Simulation summary

Task: estimate the rev-vdW-DF2//r²SCAN+rVV10 result for the removal of one surface atom as H2O(g) on hydroxyl-terminated m-HfO₂ (1̄11), 2.3 terminal plus 2.3 bridging OH per nm², at a HCl coverage of 3.1 per nm² (simulation cell with a 1.31 nm² cross-section parallel to the surface) (remark: not checked against measurements; a rebuilt layer, which a real surface needn't reach; an upper bound).
Answer: energy cost of removal at the easiest site found, with any ligands abstracted from the surface 1.19 eV

Task: estimate the HSE06//r²SCAN+rVV10 result for the removal of one surface atom as ZnCl2(g) on initially bare wurtzite ZnO(10-10), after adsorbing 3.0 HCl per nm² (1.34 nm² cell) (remark: not checked against measurements; an upper bound).
Answer: energy cost of removal at the easiest site found, with any ligands abstracted from the surface 2.87 eV

Task: estimate the rev-vdW-DF2//r²SCAN+rVV10 result for the removal of one surface atom as SiO(g) on dimerized Si₀.₅Ge₀.₅(100) (2×1) with one Cl at each end of every dimer, after O adsorption at an areal density of 0.8 atoms per nm² (simulation cell with a 1.23 nm² cross-section parallel to the surface) (remark: not checked against measurements; a rebuilt layer, which a real surface needn't reach; an upper bound; one random arrangement of the alloy).
Answer: energy cost of removal at the easiest site found, with any ligands abstracted from the surface 4.06 eV

Q: What does r²SCAN+rVV10 give for the removal of one surface atom as InF3(g) on InP(110) surface carrying 10.9 adsorbed fluorine atoms per nm², with no adsorbates beforehand (simulation cell with a 1.47 nm² cross-section parallel to the surface) (remark: not checked against measurements; a rebuilt layer, which a real surface needn't reach; an upper bound)?
A: The energy cost of removal at the easiest site found, with any ligands abstracted from the surface is 4.62 eV.

Task: estimate the RPBE//r²SCAN+rVV10 result for the removal of one surface atom as AlH3(g) on NiAl(110) surface carrying 4.3 adsorbed hydrogen atoms per nm², with no adsorbates beforehand (simulation cell with a 0.92 nm² cross-section parallel to the surface) (remark: not checked against measurements; an upper bound).
Answer: energy cost of removal at the easiest site found, with any ligands abstracted from the surface 4.01 eV

Task: estimate the rev-vdW-DF2//r²SCAN+rVV10 result for the removal of one surface atom as GeCl2(g) on Cl-adsorbed Ge(100) (θ = 3.1 Cl/nm², clean starting surface: p(2×2), buckled dimers) (simulation cell with a 1.28 nm² cross-section parallel to the surface) (remark: not checked against measurements; an upper bound).
Answer: energy cost of removal at the easiest site found, with any ligands abstracted from the surface 2.76 eV

Task: estimate the RPBE//r²SCAN+rVV10 result for the removal of one surface atom as SiF4(g) on H-saturated Si(110) (one H bonded to each top Si atom) after 3.2 HF per nm² have been adsorbed (simulation cell with a 1.25 nm² cross-section parallel to the surface) (remark: not checked against measurements; a rebuilt layer, which a real surface needn't reach; an upper bound).
Answer: energy cost of removal at the easiest site found, with any ligands abstracted from the surface 0.84 eV

Task: estimate the RPBE//r²SCAN+rVV10 result for the removal of one surface atom as AuBr3(g) on Br/Au(100) with 11.9 Br atoms nm⁻² adsorbed on the originally clean surface (simulation cell with a 1.34 nm² cross-section parallel to the surface) (remark: not checked against measurements; a rebuilt layer, which a real surface needn't reach; an upper bound).
Answer: energy cost of removal at the easiest site found, with any ligands abstracted from the surface 0.28 eV